| Crystal | System | Functional | Remark | Position of the -1/-2 charge transition level relative to the valence-band maximum of 4H-SiC [eV] |
|---|---|---|---|---|
| interstitial C near the interface of SiO2 on 4H-SiC(11-20) | 0.7 Å into the amorphous SiO2 from interface 2, bonded to 1 C + 1 O at charge +2, bonded to 1 C + 1 O + 1 Si at charge -2 | HISS | one site in one model; one charge is only metastable; the same calculation in HSE06 missed its lab check | 4.80 |